compound	system	theory	CQ(¹¹B) [MHz]	η_EFG	N↑ − N↓ in the atom's Voronoi cell [electrons]	local s-channel spin population (PAW-sphere projection) [electrons]	integrated p spin density inside the atomic PAW sphere [electrons]
hexagonal BN	pair made of a H interstitial and a Mg dopant on a B site (H_i–Mg_B), at the measured lattice, charge +1, spin 1/2, about C1 symmetry, nucleus: B with 3 N at 1.44 to 1.45 Å, 1.44 Å from the atom with the most spin	HSE06	3.66	0.14	0.005	-0.002	-0.001